Simulation summary

Within DFT-r2SCAN, tetragonal BeBa2N2 (I4/mmm, no. 139) is found to have a density of 5.069 g/cm³, a mean distance to the nearest neighbour of 2.004 Å, a lattice constant a of 4.103 Å, a lattice constant c of 12.13 Å and a mean distance from the Ba site to its 5 nearest neighbours of 2.872 Å.
Within vdW-DF3-opt1, hexagonal AuCuBa2 (P6_3/mmc, no. 194) (+1.5% uniaxial deformation along [1-100]) is found to have a density of states within about 0.2 eV of the Fermi level of 0.660 states/eV per atom, an energy relative to the unstrained cell of 0.803 meV/atom and a uniaxial stress, positive in tension of 0.546 GPa.
hexagonal BaLiAs (P-6m2, no. 187) was studied in DFT-HSE06, where its calculated smallest direct gap equals 1.277 eV.
hexagonal Ag3CuTi2 (P-6m2, no. 187) (+1.5% equibiaxial strain in (11-20)) was studied in SevenNet-l3i5 (machine-learned potential), where its volume equals 17 Å³ per atom.